## GeSiC (space group P1), neutral Ge vacancy (site 1 of 4), 48-atom cell
hybrid DFT (HSE06) results
electronic density of states near the Fermi level (within about 0.4 eV): 0.081 states/eV per atom

## Fe8GaSn5Ge2 (space group I4/mmm)
DFT (r2SCAN) results
electronic density of states near the Fermi level (within about 0.4 eV): 0.462 states/eV per atom